Computed values

When gaseous PtCp(OH)3 is calculated with PBE0-D3(BJ)//ωB97X-D3(BJ), the energy of the triplet relative to the singlet is 24.2 kJ/mol.

We ran a mean-field microkinetic model on r2SCAN+rVV10//rev-vdW-DF2 (worse than guessing on published processes) on thermal ALD of Rh on Rh(111) from Rh(C2H4)2(acac), then Si2H6 (doses: 10 Pa for 2 s then 100 Pa for 10 s, with 5 s purges, acac: acetylacetonate) (remark: this model missed its lab check; the model has no sink for the precursor's carbon, so any that stays limits growth; saturation is unsure, as dense layers rebuild the surface; the slab's lower magnetic state isn't used; no growth of Rh, with solid Si favoured; that may be false, as this functional puts deposition too far uphill) and found that its net Rh growth per cycle (400 °C) is 0.0050 atoms/nm².

We ran ωB97M-V//ωB97X-D3(BJ) on the gas-phase proton-transfer reaction WO$_2$Cl$_2$ + CH$_3$SH → WO$_2$(CH$_3$S)Cl + HCl (remark: this method missed its lab check on activation energies) and found that its activation enthalpy at 298 K (from separated reactants, singlet path) is 55.7 kJ/mol.

When an O atom (bonded to 1 Ga and 2 Zn at 1.82 to 2.00 Å) in amorphous Ga-Zn oxide (Ga:Zn = 1:1) (defect-free, quenched sample 8) is calculated with r2SCAN with semicore states (remark: such values missed their lab check; a learned potential made the glass), the quadrupole coupling C_Q of ¹⁷O is 5.50 MHz.

When a single Cu adatom on one pseudomorphic layer of Ru grown on Ta(110) is calculated with transition-state theory on RPBE (remark: not checked against measurements; the clean slab's structure differs between functionals; the added element's arrangement is assumed; the prefactor is assumed, and may be tenfold off), the rate per path of exchange with a surface atom (25 °C) is 9300 s⁻¹, the rate per path of exchange with a surface atom (100 °C) is 690000 s⁻¹, the rate per path of exchange with a surface atom (250 °C) is 1e+08 s⁻¹ and the rate per path of exchange with a surface atom (400 °C) is 1.7e+09 s⁻¹.

We ran LC-ωPBE-D3(BJ)/SMD//B3LYP-D4 with no outer waters on the aqueous conversion of [Pd(C3H3O4)(H2O)3]⁺ (square planar, singlet, ligand bound by 1 carboxyl O, protonated at carboxyl O) to [Pd(C3H3O4)(H2O)2]⁺ (square planar, singlet, ligand bound by 2 carboxyl O, protonated at carboxyl O) (balanced by liquid water; ligand, in any protonation state: malonate) (remark: not checked against measurements) and found that its standard Gibbs energy change at 25 °C is 5.3 kJ/mol.

We ran RPBE on Mg migration along the coincidence-lattice interface of Rh(111) with Si-terminated 3C-SiC(111) (4:3 surface unit cells, twist angle 30°, in-plane strain in SiC of 0.7% and 0.7%) (remark: the same calculation in r2SCAN missed its lab check; an idealized interface) and found that its energy of the substitutional Mg above the most stable state of Mg there is 0.00 eV and its energy of the pair of substitutional Mg and a vacancy on Rh sites above the most stable state of Mg there is 1.28 eV.

We ran RPBE at r2SCAN's lattice on C on As's site next to a vacancy of As in zinc-blende GaAs in F-43m (charge +2, Cs symmetry, local vibrational mode: the 2nd highest of 3) and found that its harmonic wavenumber (64-site cell, one k-point) is 584 cm-1.

When the reaction O-AlCl2* + H2O2 → O-AlCl(OOH)* + HCl (co-reactant's ligand exchange; following O-H* + AlCl3 → O-AlCl2* + HCl; the grafted Al is bonded to one O and one OH of the surface) on α-cristobalite SiO$_2$(101) surface with 4.9 single silanol groups/nm² (slab area 1.63 nm² per cell) is calculated with rev-vdW-DF2//r2SCAN+rVV10 (remark: r2SCAN+rVV10 missed its lab check on barriers; a higher saddle may lie on the way), the activation barrier (from the adsorbed state) is 1.19 eV, the transition-state energy (relative to the separated reactants) is 0.26 eV and the reverse barrier (from the adsorbed products) is 0.49 eV.

We ran DFT-r2SCAN on As substituting for Si at the vacancy-type Frank partial dislocation in Si in Fd-3m (Burgers vector 1/3⟨111⟩, line along ⟨110⟩, fault plane (111), core structure: 5/7 ring, with every atom fourfold, one defect per 15.4 Å of line) and found that its distance from As to its nearest atom (in the bulk, charge +1) is 2.42 Å and its Löwdin charge of As (in the bulk, charge +1) is 0.04 e.

We ran ωB97X-D3(BJ) on the reactant complex of the gas-phase ligand exchange TiH2Cl2 + AlH3 → TiH3Cl + AlH2Cl (singlet) and found that its Ti-Cl distance (bond that the reaction breaks) is 2.17 Å, its Ti-Cl Mayer bond order (bond that the reaction breaks) is 1.17, its Al-H distance (bond that the reaction breaks) is 1.74 Å, its Al-H Mayer bond order (bond that the reaction breaks) is 0.42, its Ti-H distance (bond that the reaction forms) is 1.78 Å and its Ti-H Mayer bond order (bond that the reaction forms) is 0.52.

We ran r2SCAN+rVV10 on a shorted capacitor of polar (Pca21) Hf0.5Zr0.5O2 (001) between Si-ended CoSi2(001) electrodes (8 cation planes thick, ordered alloy, fluorite-type CoSi2 strained to fit the film, abrupt single-domain model, polarization counted from cubic fluorite, with 1/2 O added for each outermost cation at its top interface, polarized away from the top interface, at the interface that the polarization points away from) (remark: not checked against measurements; the electrode is strained by up to 5.1%) and found that its areal density of contacts from the film's Hf to the electrode's Si is 11.4 per nm², its shortest length of contacts from the film's Hf to the electrode's Si is 3.32 Å and its mean length of contacts from the film's Hf to the electrode's Si is 3.36 Å.

We ran LAK ΔSCF on r2SCAN geometries on an O atom (bonded to 1 Ti at 1.91 Å and 2 Zr at 2.01 to 2.13 Å; 2.5 Å from the defect's centre; 1.9 Å into the orthorhombic Hf0.5Zr0.5O2 from the electrode's outer plane that the polarization points away from) at interstitial O (1.5 Å into the orthorhombic Hf0.5Zr0.5O2 from the electrode's outer plane that the polarization points away from) in a stack of orthorhombic Hf0.5Zr0.5O2 between TiN(111) electrodes with 5.6 more O per nm² (remark: atoms' shifts narrowly missed their lab check; one small model of the interface; the oxide has a head-to-head domain wall; includes a wider rearrangement of the stack; atoms move off their sites; the shift's zero is unsure by a few tenths of an eV) and found that its core-level O 1s binding-energy shift (relative to the mean line 3 to 5.5 Å from the metal in the orthorhombic Hf0.5Zr0.5O2 without the defect) is -1.62 eV.

When the reaction Si-H + HBr → Si-Br + H2 of one molecule with one Si-H bond in hydrogenated silicon-rich silicon nitride (SRN, a-SiN:H, H atomic fraction 13%) represented by Si$_{52}$N$_{56}$H$_{16}$ (at one 1.5 Å bond picked for a low transition state and for a low product, with the attacked Si bonded to 1 H, 2 N and 1 Si, and the leaving H to 1 Si) is calculated with r2SCAN on r2SCAN+rVV10 geometries (remark: the same calculation in r2SCAN+rVV10 missed its lab check on reaction energies; the glass is a bond-switching model), the reaction energy (from the free gas and the empty glass, with the by-product removed to the gas, negative if favourable) is -1.12 eV.

When the reaction Hf(NH3)Cp2Cl2* → Hf(NH2)Cp2Cl2* + H* on Hf/N-terminated HfN(100) is calculated with r2SCAN+rVV10//rev-vdW-DF2 (remark: this method puts whole depositions too far uphill; an adsorbate's ring lies on the surface, and has nearly left its metal), the reaction energy (each species adsorbed separately) is -2.63 eV.

When Zn-site Cr (CrZn) in wurtzite ZnO (charge state +1, 3 unpaired electrons, free-carrier scattering neglected, defect concentration 1 × 10²⁰ cm⁻³) is calculated with PBEsol (partly with r2SCAN force constants) + T-matrix and Boltzmann transport (remark: the same calculation in r2SCAN missed its lab check on dopants that give free carriers; the defect's scattering is probably a little low; leaves out scattering by the defect's spin or reorientation; the longest shear waves are probably too slow; the force constants are rough; sensitive to a small gap between the defect's levels), the mean phonon-defect scattering rate (0.5 THz) is 0.11 ns⁻¹ and the mean phonon-defect scattering rate (1 THz) is 2.3 ns⁻¹.